First-principles data

Within LDA on r²SCAN+rVV10 geometries, a free-standing ZrO₂ slab (parent phase: non-polar orthorhombic Pbcn, orientation: (100), cation layers: 6) (orientation given for a 5.0 × 5.6 × 5.2 Å bulk cell, top and bottom each with 1 × (O exchanged for 2 F) per 29 Å²) (remark: not checked against measurements; the Pbcn crystal isn't quite a minimum) is found to have an E_surf (mean of both faces, relative to the crystal and free HF and H2O at 0 K) of 0.44 J m-2, an E_form referenced to monoclinic P21/c bulk and free molecular HF and H₂O at 0 K of 332.3 meV per cation and a magnitude of the vacuum potential step across the slab of 0.01 eV.
Within one-shot HSE06 on r²SCAN+rVV10 orbitals and geometries, a free-standing (001) film of 4 cation layers cut from antipolar orthorhombic (Pbca) Hf0.5Zr0.5O2 (indexed on a 10.0 × 5.2 × 5.1 Å cell, Hf and Zr in alternate planes, bare) (remark: not checked against measurements; it may have no barrier to the lower form; only metastable) is found to have an E_surf (mean of both faces) of 1.73 J m-2 and a ΔE vs. bulk monoclinic (P21/c) of 761.7 meV per cation.
a substrate-free HfO₂ film 8 cation layers thick, cut parallel to the (112) plane of the tetragonal P42/nmc crystal (indexing cell 3.6 Å × 3.6 Å × 5.2 Å, HCl uptake of 3 per 36 Å² per side) was studied in PBEsol on r²SCAN+rVV10 geometries (remark: not checked against measurements; it may have no barrier to the lower form; only metastable), where its E_surf (mean of both faces, relative to the crystal and free HCl at 0 K) equals -0.35 J m-2 and its formation energy relative to monoclinic P21/c bulk and gas-phase HCl at 0 K equals 34.8 meV per cation.
Within LDA on r²SCAN+rVV10 geometries, a substrate-free GeO₂ film (tetragonal rutile, P42/mnm) with (101) orientation and 6 layers of cations (p(2×1), 1 × (3 O → 2 N) per face per 46 Å² cell) (remark: not checked against measurements) is found to have an E_surf (mean of both faces, relative to the crystal and free NH3 and H2O at 0 K) of 2.65 J m-2, an energy with respect to rutile-structured (P42/mnm) bulk and isolated gas-phase NH₃ and H₂O at 0 K of 639.6 meV per cation, a reaction energy ΔE of the bare slab with NH₃, giving off H₂O, per 3 O removed and 2 N incorporated (ΔE < 0 favourable) of 2.054 eV and a magnitude of the vacuum potential step across the slab of 0.00 eV.